{"formula": "non-crystalline InGaZnO₄", "case": "O atom (bonded to 1 In, 1 Ga and 2 Zn; 2.81 Å from the defect) at an O vacancy (charge +2; the missing O was bonded to 3 In and 1 Zn; nearest metals In at 2.2 Å, Zn at 2.3 Å, In at 2.4 Å, In at 2.6 Å and Ga at 3.1 Å)", "xc": "LAK on r2SCAN geometries", "remark": "such values missed their lab check; a learned potential made the glass", "C_Q(¹⁷O) [MHz]": -2.73}